Calculations on Ca4IrSn8 [Pmm2] with r2SCAN yield a volume of 27 Å³/atom.
Calculations on SrBiCuS3 [P2_1/m] with r2SCAN shifted to the HSE06 gap + SOC yield a refractive index at long wavelengths of 2.83, an electronic permittivity of 8.02, a refractive index at 589 nm of 3.25, a birefringence at long wavelengths of 0.212, a birefringence at 589 nm of 0.341 and an onset of direct absorption at 1 per μm of 1.51 eV.
Calculations on IrAg2Sn8 [P-1] with r2SCAN yield a states at Fermi level with spin-orbit coupling of 0.40 per eV per atom.
Calculations on Sm5Tl3 [I4/mcm] with r2SCAN yield a net moment without 4f moments of 1.09 μB per formula unit, a magnetisation without 4f moments of 0.053 T and a spin polarisation at Fermi level percent without 4f moments of 49.
With r2SCAN, we obtain for SrLaS2F [P4/nmm] a gap slope with pressure of -49.8 meV/GPa, a calculated gap slope with log volume of 2.90 eV, a calculated least direct gap slope with log volume of 2.90 eV and a hydrostatic bulk modulus of 58.3 GPa.
With r2SCAN, we obtain for Y2Pd3Al5 [Cmc2_1] a mean Bader charge (Y) of 1.63 e, a mean Bader charge (Pd) of -2.86 e and a mean Bader charge (Al) of 1.06 e.
With r2SCAN, we obtain for AcSF [P4/nmm] a mean Bader charge (Ac) of 2.24 e, a mean Bader charge (S) of -1.38 e and a mean Bader charge (F) of -0.86 e.
With r2SCAN, we obtain for MnIrZn2 [Fm-3m] an absorption of a small sphere in water (400 to 700 nm) of 13 μm²/μm³ and an absorption of a small sphere in water (700 to 1350 nm) of 5.2 μm²/μm³.
With r2SCAN+rVV10, we obtain for C13H17N3O [P2_1] a field gradient Vzz (O) of -18.9 ×10²¹ V/m², a field gradient's asymmetry (O) of 0.83, a quadrupole coupling size (O) of 11.7 MHz and a highest NQR line (O) of 3.19 MHz.
With r2SCAN, we obtain for La5Sn [Cmmm] a net spin moment (with spin-orbit coupling) of 0.63 μB per formula unit.
Calculations on AgHg2I [R3m] with r2SCAN+rVV10 yield an energy above hull of 120 meV/atom, a cohesive energy of 1.56 eV/atom, a density of 7.73 g/cm³ and a formation energy with spin-orbit coupling of -0.007 eV/atom.
Calculations on Ba4PdGa3 [Pmm2] with r2SCAN yield a resistivity times mean free path along worst axis of 48.3 ×10⁻¹⁶ Ω m² and a spin polarisation of current of 0.0 %.
Calculations on ScGa [I41/amd] with r2SCAN yield a resistivity times mean free path along worst axis of 30.3 ×10⁻¹⁶ Ω m².
Calculations on β-Cu2HgI4 with r2SCAN+rVV10 yield a distance to the next valence band of 0.00 eV.
Calculations on La6Ge2Si [Immm] with r2SCAN yield a volume of 30 Å³/atom.
Calculations on AgAu6Zn2 [C2/m] with r2SCAN yield a mean Bader basin volume (Ag) of 15.7 Å³, a mean Bader basin volume (Au) of 18.7 Å³ and a mean Bader basin volume (Zn) of 11.7 Å³.
With r2SCAN+rVV10, we obtain for Tl3IBr4 [Pmmn] an energy above hull of 122 meV/atom, a cohesive energy of 2.44 eV/atom, a density of 5.26 g/cm³ and a formation energy with spin-orbit coupling of -0.573 eV/atom.
Calculations on LaSc3Cu8 [P3m1] with r2SCAN yield a mean Bader basin volume (La) of 20.8 Å³, a mean Bader basin volume (Sc) of 11.9 Å³ and a mean Bader basin volume (Cu) of 16.4 Å³.
Calculations on Dy(OH)2Cl [P21/m] with r2SCAN+rVV10 yield a nearest neighbours (O–H) of 0.97 Å, a nearest neighbours (Dy–O) of 2.31 Å and a nearest neighbours (H–Cl) of 2.44 Å.
Calculations on C8H4Cl2S8 [C2/m] with r2SCAN+rVV10 yield a states at the Fermi level per eV per atom of its element (C 2p) of 0.063, a states at the Fermi level per eV per atom of its element (H 1s) of 0.008, a states at the Fermi level per eV per atom of its element (S 3p) of 0.12 and a states at the Fermi level per eV per atom of its element (Cl 3p) of 0.049.
With r2SCAN+U, we obtain for FeZrF6 [Immm] a field gradient Vzz (Fe) of 20.9 ×10²¹ V/m², a field gradient's asymmetry (Fe) of 0.05, a field gradient Vzz (Zr) of -1.47 ×10²¹ V/m², a field gradient's asymmetry (Zr) of 0.03, a quadrupole coupling size (Zr) of 6.24 MHz and a highest NQR line (Zr) of 1.87 MHz.
Calculations on Nb14WFe [P4/mmm] with r2SCAN yield a net moment of 0.1 μB/atom.
With r2SCAN, we obtain for CrOSe [C2/m] a net moment of 0.0 μB/atom.
Calculations on RbAgZrTe3 [P21/m] with r2SCAN+rVV10 shifted to the HSE06 gap yield a refractive index at long wavelengths of 3.06, an electronic permittivity of 9.36, a refractive index at 589 nm of 3.58, a birefringence at long wavelengths of 0.574, a birefringence at 589 nm of 1.135 and an onset of direct absorption at 1 per μm of 0.92 eV.